formula, space group, case, theory, result, lab value
triclinic NbTeSeBr2, P-1, -, r²SCAN+D4, density 5.32 g cm⁻³, -
triclinic Mo6Se7, P1, -, r²SCAN, density 5.99 g cm⁻³; energy above the lowest-energy combination of other phases 164 meV/atom; cohesive energy Ec 4.40 eV atom⁻¹, -
triclinic Bi4Rh6O19, P1, -, r²SCAN, density 7.98 g cm⁻³; energy above the lowest-energy combination of other phases 106 meV/atom; cohesive energy Ec 4.26 eV atom⁻¹; electronic density of states at the Fermi level N(EF) 0.35 per eV per atom, -
triclinic Sb(N3)3, P-1, -, r²SCAN+rVV10, density 2.92 g cm⁻³; energy above the lowest-energy combination of other phases 606 meV/atom; cohesive energy Ec 4.02 eV atom⁻¹, -
orthorhombic Ba2Ge5N8, Pmn21, -, r²SCAN+rVV10, density 5.79 g cm⁻³; energy above the lowest-energy combination of other phases -30 meV/atom; cohesive energy Ec 4.78 eV atom⁻¹, -
orthorhombic MgZnBe3Se3S2, Cmc21, -, r²SCAN+rVV10, density 3.74 g cm⁻³; cohesive energy Ec 4.01 eV atom⁻¹, -
PtWO4, P-1, -, r²SCAN+U, density 9.53 g cm⁻³; energy above the lowest-energy combination of other phases 153 meV/atom, -
orthorhombic NiCrO4, Cmcm, -, r²SCAN+rVV10, density 4.35 g cm⁻³; energy above the lowest-energy combination of other phases -89 meV/atom; cohesive energy Ec 5.03 eV atom⁻¹, -
trigonal SrCu2GeSe2S2, P3121, -, r²SCAN, density 4.73 g cm⁻³; energy above the lowest-energy combination of other phases 14 meV/atom; cohesive energy Ec 3.92 eV atom⁻¹, -
orthorhombic CaCo3O6, Cmcm, -, r²SCAN, density 4.71 g cm⁻³; energy above the lowest-energy combination of other phases -23 meV/atom; cohesive energy Ec 5.07 eV atom⁻¹; electronic density of states at the Fermi level N(EF) 0.23 per eV per atom, -
orthorhombic InAsO4, Pbcn, -, r²SCAN+rVV10, density 6.42 g cm⁻³; energy above the lowest-energy combination of other phases -103 meV/atom; cohesive energy Ec 4.52 eV atom⁻¹, -
CsSc3Ru2Sn, I4/mmm, -, r²SCAN, density 4.68 g cm⁻³; energy above the lowest-energy combination of other phases 50 meV/atom; cohesive energy Ec 4.60 eV atom⁻¹; electronic density of states at the Fermi level N(EF) 0.61 per eV per atom, -
cubic NiAl, P213, nonmagnetic calculation, r²SCAN, density 5.93 g cm⁻³; cohesive energy Ec 4.76 eV atom⁻¹; electronic density of states at the Fermi level N(EF) 0.274 per eV per atom, "NiAl (B2, Pm-3m): density 5.9 g/cm³ (approximate)"
LiIn2AsTeSe, Imm2, -, r²SCAN+rVV10, density 5.00 g cm⁻³; energy above the lowest-energy combination of other phases 12 meV/atom; cohesive energy Ec 3.23 eV atom⁻¹, -
Ga2SbAs, I-42d, -, r²SCAN+rVV10, density 5.50 g cm⁻³; cohesive energy Ec 3.28 eV atom⁻¹, -
tetragonal V3P, P42/n, -, r²SCAN, density 5.99 g cm⁻³; energy above the lowest-energy combination of other phases -82 meV/atom; cohesive energy Ec 5.09 eV atom⁻¹; electronic density of states at the Fermi level N(EF) 0.64 per eV per atom, -
cubic Ce15BiO32, Im-3m, -, r²SCAN, density 7.28 g cm⁻³; energy above the lowest-energy combination of other phases 20 meV/atom; cohesive energy Ec 6.72 eV atom⁻¹, -
hexagonal Ta2Cr3Os, P63/mmc, -, r²SCAN, density 13.77 g cm⁻³; energy above the lowest-energy combination of other phases 143 meV/atom; cohesive energy Ec 5.81 eV atom⁻¹; electronic density of states at the Fermi level N(EF) 0.97 per eV per atom, -
orthorhombic RbMgVO4, Pnma, -, r²SCAN, density 2.89 g cm⁻³; energy above the lowest-energy combination of other phases 21 meV/atom; cohesive energy Ec 5.31 eV atom⁻¹, -
hexagonal Zr2Fe3Ni, P63/mmc, -, r²SCAN, density 7.77 g cm⁻³; energy above the lowest-energy combination of other phases 61 meV/atom; cohesive energy Ec 5.20 eV atom⁻¹; electronic density of states at the Fermi level N(EF) 0.61 per eV per atom, -
rhombohedral Tl8TiO6, R-3, -, r²SCAN+rVV10, density 9.38 g cm⁻³; energy above the lowest-energy combination of other phases 50 meV/atom; cohesive energy Ec 3.92 eV atom⁻¹, -
Ca6Y2O9, P-31m, -, r²SCAN, density 3.78 g cm⁻³; energy above the lowest-energy combination of other phases 62 meV/atom; cohesive energy Ec 6.07 eV atom⁻¹, -
monoclinic La15Cu16AuO48, Cm, -, r²SCAN+U, density 7.22 g cm⁻³; energy above the lowest-energy combination of other phases 58 meV/atom, -
BaPt, Fm-3m, -, r²SCAN, density 8.46 g cm⁻³; energy above the lowest-energy combination of other phases 138 meV/atom; cohesive energy Ec 4.60 eV atom⁻¹, -
NaY2PS2, P-3m1, -, r²SCAN, density 3.60 g cm⁻³; energy above the lowest-energy combination of other phases 6 meV/atom; cohesive energy Ec 5.16 eV atom⁻¹, -
monoclinic AgMgGaTe3, Cm, -, r²SCAN+rVV10, density 5.17 g cm⁻³; energy above the lowest-energy combination of other phases 31 meV/atom; cohesive energy Ec 3.10 eV atom⁻¹, -
Heusler Co2ZnGe, -, -, r²SCAN, density 9.22 g cm⁻³; energy above the lowest-energy combination of other phases 41 meV/atom; cohesive energy Ec 3.73 eV atom⁻¹; electronic density of states at the Fermi level N(EF) 0.34 per eV per atom, -
AgZnInTe3, Cm, -, r²SCAN+rVV10, density 5.88 g cm⁻³; energy above the lowest-energy combination of other phases 14 meV/atom; cohesive energy Ec 2.88 eV atom⁻¹, -
monoclinic NiAu31Tl15PbSb4P28, Pm, -, r²SCAN, density 9.98 g cm⁻³; energy above the lowest-energy combination of other phases 23 meV/atom; cohesive energy Ec 3.29 eV atom⁻¹; electronic density of states at the Fermi level N(EF) 0.25 per eV per atom, -
rhombohedral Bi3O3(AsO4), R3m, -, r²SCAN, density 7.92 g cm⁻³; energy above the lowest-energy combination of other phases 57 meV/atom; cohesive energy Ec 4.01 eV atom⁻¹, -
hexagonal AlS, P63/mmc, -, r²SCAN+D4, density 2.24 g cm⁻³; energy above the lowest-energy combination of other phases 40 meV/atom, -
tetragonal Ni5BeGa2B2, P4/mbm, -, r²SCAN, density 7.84 g cm⁻³; energy above the lowest-energy combination of other phases 149 meV/atom; cohesive energy Ec 4.73 eV atom⁻¹; electronic density of states at the Fermi level N(EF) 0.41 per eV per atom, -